At the PET-OMat-S (machine-learned potential) level, RuIr3Pt2Ni2Si8 [Cm] shows an ω_max(Γ) of the simulation cell of 426.0 1/cm and a ΔE_mix vs. Amm2 Ir2PtNiSi4 and Amm2 Ru2PtNiSi4 of -5.384 meV/atom.
According to EAM (force field), Ti4Cu5Ag7 [P-43m] has an ω_max(Γ) of the simulation cell of 250.2 1/cm.
At the SevenNet-l3i5 (machine-learned potential) level, Ag2Ga3Sn3 [C222, No. 21] shows an ω_max(Γ) of the simulation cell of 122.5 1/cm.
According to PET-OMat-S (machine-learned potential), Y3ScSi6Ge6 [Cm, No. 8] has an ω_max(Γ) of the simulation cell of 396.5 1/cm and a ΔE_mix vs. C2/m Y2Si3Ge3 and C2/m Sc2Si3Ge3 of 4.347 meV/atom.
According to MACE-MPA-0 (machine-learned potential), BaSrScBiO6 [R3, No. 146] has an ω_max(Γ) of the simulation cell of 672.8 1/cm.
At the rigid-ion Morse (force field) level, SnSi3O8 [P3m1, No. 156] shows an ω_max(Γ) of the simulation cell of 1134 1/cm.
According to DFT (r2SCAN), La3UAs4 [Pm-3m, No. 221] (remark: doubtful) has an ω_max(Γ) of the simulation cell of 163.3 1/cm.
At the PET-MAD-S 1.6 (machine-learned potential) level, MoTaNbAlC3 [Pm] shows an ω_max(Γ) of the simulation cell of 750.7 1/cm and a ΔE_mix vs. R3m MoNb2AlC3 and R3m MoTa2AlC3 of -2.609 meV/atom.
At the SevenNet-0 (machine-learned potential) level, AuCd2GaO4 [Aem2, No. 39] shows an ω_max(Γ) of the simulation cell of 579.6 1/cm.
According to DFT (r2SCAN), MnCo2Bi3S6 [C2/m, No. 12] (remark: doubtful) has an ω_max(Γ) of the simulation cell of 342.3 1/cm and a ΔE_mix vs. R-3m MnBiS2 and R-3m CoBiS2 of 21.24 meV/atom.
According to MACE-MPA-0 (machine-learned potential), Co2RhAg2Al5 [Amm2, No. 38] (remark: doubtful: it relaxed to a cell whose proportions differ from the given one's by over 8%) has an ω_max(Γ) of the simulation cell of 334.1 1/cm.
At the MACE-MPA-0 (machine-learned potential) level, Sb4SiSe2S6 [R3m, No. 160] shows an ω_max(Γ) of the simulation cell of 354.3 1/cm and a ΔE_mix vs. F-43m Sb4SiSe8 and F-43m Sb4SiS8 of 3.469 meV/atom.